First-principles data

Within hybrid DFT (HSE06), GaIn2Zr3 (P4/mmm) is found to have a volume per atom of 21 Å³ per atom.